First-principles data

- amorphous oxide with a metal composition of In:Ga:Zn = 1:3:6, Zn atom (neighbours O at 1.96, 2.01, 2.16 and 2.20 Å; H at 1.73 Å; nearest metal Ga at 3.09 Å; 1.73 Å from the defect) at an O vacancy with one H 2.3 Å away (charge 0; as H on metal; the missing O was bonded to 1 Ga and 2 Zn; the metals nearest to the vacant site are Ga at 1.7 Å, Zn at 1.8 Å, Zn at 2.2 Å, Zn at 2.6 Å and Ga at 3.2 Å): HSE06 on r²SCAN geometries (remark: a learned potential made the glass; this form is never the stable one in HSE06) net s spin on the atom (in its PAW sphere) 0.009 electrons, net p spin on the atom (in its PAW sphere) 0.018 electrons, net d spin on the atom (in its PAW sphere) 0.009 electrons
- amorphous oxide with a metal composition of In:Ga:Zn = 3:2:1, O atom (neighbours Ga at 1.85 Å (which has 3 O), Zn at 1.93 Å (4 O), In at 2.11 Å (5 O); 3.3 Å from the defect) at an O vacancy holding one H (charge 0; as H on metal; the missing O was bonded to 2 In, 1 Ga and 1 Zn; nearest metals Zn at 1.9 Å, Ga at 2.0 Å, In at 2.5 Å, In at 3.0 Å and In at 3.6 Å): LAK on r²SCAN geometries (remark: a learned potential made the glass; it may ionize in a larger cell; this form is never the stable one in HSE06) net s spin on the atom (in its PAW sphere) 0.012 electrons, net p spin on the atom (in its PAW sphere) 0.053 electrons
- amorphous In-Ga-Zn oxide (In:Ga:Zn = 1:1:2), Ga atom (neighbours O at 1.81, 1.82 and 1.86 Å; nearest metal Ga at 2.85 Å; 1.98 Å from the defect) with the most spin in its sphere at an O vacancy with one H 3.4 Å away (charge 0; as H on metal; the missing O was bonded to 2 Ga and 1 Zn; the metals nearest to the vacant site are Ga at 1.3 Å, Ga at 2.0 Å, Zn at 2.6 Å, Zn at 3.1 Å and Zn at 3.4 Å): DFT-r2SCAN (remark: a learned potential made the glass; this form is never the stable one in HSE06) net s spin on the atom (in its PAW sphere) 0.057 electrons, net p spin on the atom (in its PAW sphere) 0.094 electrons, net d spin on the atom (in its PAW sphere) 0.012 electrons
- a-InGaZnO4 (cooling rate 270 K/ps), H atom (neighbours Zn at 1.66 Å (which has 3 O), Zn at 1.69 Å (3 O); nearest O at 2.78 and 2.81 Å) at an O vacancy holding one H (charge 0; as H on metal; the missing O was bonded to 1 In and 3 Zn; nearest metals Zn at 1.9 Å, Zn at 2.1 Å, Zn at 2.3 Å, In at 2.5 Å and Ga at 3.7 Å): HSE06 on r²SCAN geometries (remark: a learned potential made the glass; the structure isn't a minimum in HSE06; this form is never the stable one in HSE06) net s spin on the atom (in its PAW sphere) 0.006 electrons
- amorphous GaZnO_x (Ga/Zn = 5/1), Ga atom (neighbours O at 1.85, 1.88 and 1.90 Å; nearest metal Ga at 3.07 Å; 5.88 Å from the defect) with the most spin in its sphere at an O vacancy (charge +1; the missing O was bonded to 4 Ga; nearest metals Ga at 1.8 Å, Ga at 2.0 Å, Ga at 2.2 Å, Ga at 2.4 Å and Ga at 3.0 Å): LAK on r²SCAN geometries (remark: a learned potential made the glass; this form is never the stable one in HSE06) net s spin on the atom (in its PAW sphere) 0.167 electrons, net p spin on the atom (in its PAW sphere) 0.117 electrons, net d spin on the atom (in its PAW sphere) -0.002 electrons
- amorphous oxide with a metal composition of In:Ga:Zn = 2:3:1, In atom (neighbours O at 2.05, 2.10, 2.14, 2.40 and 2.49 Å; nearest metal Ga at 3.15 Å; 2.13 Å from the defect) at an O vacancy holding one H (charge 0; as H on metal; the missing O was bonded to 2 In and 2 Ga; nearest metals Ga at 2.0 Å, In at 2.1 Å, Ga at 2.2 Å, In at 2.2 Å and Zn at 3.4 Å): LAK on r²SCAN geometries (remark: a learned potential made the glass; it may ionize in a larger cell; this form is never the stable one in HSE06) net s spin on the atom (in its PAW sphere) 0.021 electrons, net p spin on the atom (in its PAW sphere) 0.008 electrons, net d spin on the atom (in its PAW sphere) 0.003 electrons
- amorphous oxide with a metal composition of In:Ga:Zn = 1:4:1, Zn atom (neighbours O at 1.94, 2.02, 2.03 and 2.04 Å; nearest metal In at 3.03 Å; 2.08 Å from the defect) at an O vacancy holding one H (charge 0; as H on metal; the missing O was bonded to 2 Ga and 1 Zn; nearest metals Ga at 1.8 Å, Ga at 1.9 Å, Zn at 2.1 Å, Zn at 3.5 Å and In at 3.7 Å): DFT-r2SCAN (remark: a learned potential made the glass; it may ionize in a larger cell; this form is never the stable one in HSE06) net s spin on the atom (in its PAW sphere) 0.007 electrons, net p spin on the atom (in its PAW sphere) 0.009 electrons, net d spin on the atom (in its PAW sphere) 0.010 electrons
- amorphous GaZnO_x (Ga/Zn = 2/1), Ga atom (neighbours O at 1.90, 1.91 and 1.97 Å; nearest metal Zn at 2.87 Å; 4.04 Å from the defect) with the most spin in its sphere at an O vacancy holding one H (charge 0; as H on metal; the missing O was bonded to 2 Ga and 1 Zn; nearest metals Ga at 1.8 Å, Ga at 1.8 Å, Zn at 2.2 Å, Ga at 3.0 Å and Zn at 3.1 Å): LAK on r²SCAN geometries (remark: a learned potential made the glass; this form is never the stable one in HSE06) net s spin on the atom (in its PAW sphere) 0.213 electrons, net p spin on the atom (in its PAW sphere) 0.125 electrons, net d spin on the atom (in its PAW sphere) -0.006 electrons
- amorphous oxide with a metal composition of In:Ga:Zn = 2:1:2, O atom (neighbours Ga at 1.83 Å (which has 3 O), Zn at 1.96 Å (4 O), In at 2.12 Å (5 O); 3.17 Å from the defect) at an O vacancy holding one H (charge 0; as H on metal; the missing O was bonded to 2 Ga and 1 Zn; nearest metals Ga at 1.7 Å, Zn at 1.9 Å, Ga at 2.3 Å, Zn at 3.0 Å and In at 3.4 Å): HSE06 on r²SCAN geometries (remark: a learned potential made the glass; it may ionize in a larger cell; this form is never the stable one in HSE06) net s spin on the atom (in its PAW sphere) 0.008 electrons, net p spin on the atom (in its PAW sphere) 0.042 electrons
- amorphous InGaO_x (In/Ga = 1/2), In atom (neighbours O at 2.14, 2.15, 2.20 and 2.22 Å; H at 2.42 Å; nearest metal Ga at 3.02 Å; 2.26 Å from the defect) with the most spin in its sphere at an O vacancy holding one H (charge 0; as H on metal; the missing O was bonded to 1 In and 3 Ga; nearest metals Ga at 1.4 Å, Ga at 2.2 Å, In at 2.3 Å, Ga at 2.7 Å and Ga at 3.3 Å): DFT-r2SCAN (remark: a learned potential made the glass; it may ionize in a larger cell; this form is never the stable one in HSE06) net s spin on the atom (in its PAW sphere) 0.173 electrons, net p spin on the atom (in its PAW sphere) 0.066 electrons, net d spin on the atom (in its PAW sphere) 0.006 electrons
- amorphous oxide with a metal composition of In:Ga:Zn = 5:1:6, In atom (neighbours O at 2.08, 2.11, 2.14, 2.17 and 2.20 Å; nearest metal Zn at 3.06 Å; 4.86 Å from the defect) at an O vacancy with one H 2.7 Å away (charge 0; as H on metal; the missing O was bonded to 2 In and 2 Zn; the metals nearest to the vacant site are In at 2.0 Å, Zn at 2.0 Å, In at 2.2 Å, Zn at 2.7 Å and Ga at 3.6 Å): HSE06 on r²SCAN geometries (remark: a learned potential made the glass; this form is never the stable one in HSE06) net s spin on the atom (in its PAW sphere) 0.001 electrons, net p spin on the atom (in its PAW sphere) 0.001 electrons, net d spin on the atom (in its PAW sphere) 0.000 electrons
- amorphous Ga-Zn oxide (Ga:Zn = 1:2), H atom (neighbours Ga at 1.67 Å (which has 4 O), Zn at 1.75 Å (3 O); nearest O at 2.75 and 2.92 Å) at an O vacancy holding one H (charge 0; as H on metal; the missing O was bonded to 2 Ga and 1 Zn; nearest metals Zn at 1.7 Å, Ga at 2.1 Å, Ga at 2.1 Å, Ga at 3.4 Å and Zn at 3.4 Å): LAK on r²SCAN geometries (remark: a learned potential made the glass; it may ionize in a larger cell; this form is never the stable one in HSE06) net s spin on the atom (in its PAW sphere) 0.012 electrons
- amorphous InZnO_x (In/Zn = 1/5), H atom (neighbours Zn at 1.57 Å (which has 3 O), Zn at 1.74 Å (3 O); nearest O at 2.41 and 2.48 Å) at an O vacancy with one H 2.0 Å away (charge 0; as H on metal; the missing O was bonded to 4 Zn; the metals nearest to the vacant site are Zn at 1.9 Å, Zn at 1.9 Å, Zn at 2.3 Å, Zn at 2.4 Å and Zn at 3.4 Å): LAK on r²SCAN geometries (remark: a learned potential made the glass; it may ionize in a larger cell; this form is never the stable one in HSE06) net s spin on the atom (in its PAW sphere) 0.012 electrons
- amorphous GaZnO_x (Ga/Zn = 1/1), O atom (neighbours Ga at 1.87 Å (which has 3 O), Ga at 1.88 Å (4 O), Zn at 1.90 Å (3 O); 2.89 Å from the defect) at an O vacancy holding one H (charge 0; as H on metal; the missing O was bonded to 2 Ga and 2 Zn; nearest metals Zn at 1.8 Å, Ga at 2.1 Å, Zn at 2.6 Å, Ga at 2.8 Å and Zn at 3.1 Å): LAK on r²SCAN geometries (remark: a learned potential made the glass; it may ionize in a larger cell; this form is never the stable one in HSE06) net s spin on the atom (in its PAW sphere) 0.015 electrons, net p spin on the atom (in its PAW sphere) 0.031 electrons
- amorphous-phase Ga2O3, H atom (neighbours Ga at 1.55 Å (which has 4 O); nearest O at 2.52 and 2.56 Å) at an O vacancy with one H 3.0 Å away (charge 0; as H on metal; the missing O was bonded to 3 Ga; the metals nearest to the vacant site are Ga at 1.2 Å, Ga at 1.8 Å, Ga at 2.5 Å, Ga at 3.1 Å and Ga at 3.2 Å): LAK on r²SCAN geometries (remark: a learned potential made the glass; this form is never the stable one in HSE06) net s spin on the atom (in its PAW sphere) 0.004 electrons